Q: What does MACE-MPA-0 (machine-learned potential) give for TiNbWCu (space group Pmmm) (remark: without LO-TO splitting)?
A: The maximum zone-center phonon frequency (no LO-TO splitting) is 222 cm-1.

Task: estimate the PET-OMat-S (machine-learned potential) result for Ti3Zn2Ga (space group P-3m1) (remark: without LO-TO splitting).
Answer: maximum zone-center phonon frequency (no LO-TO splitting) 269 cm-1

Q: What does SevenNet-l3i5 (machine-learned potential) give for ordered Mg0.5Zn0.5S0.75Te0.25 (space group R3m) (remark: without LO-TO splitting)?
A: The maximum zone-center phonon frequency (no LO-TO splitting) is 353 cm-1.

Task: estimate the DFT (PBEsol) result for RbLiZnO2 (space group P3m1) (remark: without LO-TO splitting).
Answer: maximum zone-center phonon frequency (no LO-TO splitting) 551 cm-1

Task: estimate the PET-MAD-S 1.6 (machine-learned potential) result for KRb2InF4 (space group Pm) (remark: without LO-TO splitting).
Answer: maximum zone-center phonon frequency (no LO-TO splitting) 305 cm-1

Q: What does SevenNet-0 (machine-learned potential) give for Sc2PbHfO6 (space group R3) (fixed Sc2PbTiO6 cell) (remark: without LO-TO splitting)?
A: The maximum zone-center phonon frequency (no LO-TO splitting) is 661 cm-1.

Q: What does PET-OMAD-S (machine-learned potential) give for ordered In0.75Ga0.25Sb (space group I-42m) (remark: without LO-TO splitting)?
A: The maximum zone-center phonon frequency (no LO-TO splitting) is 199 cm-1.

Task: estimate the Stillinger-Weber (force field) result for CdZn3Se4 (space group R3m) (remark: without LO-TO splitting).
Answer: maximum zone-center phonon frequency (no LO-TO splitting) 329 cm-1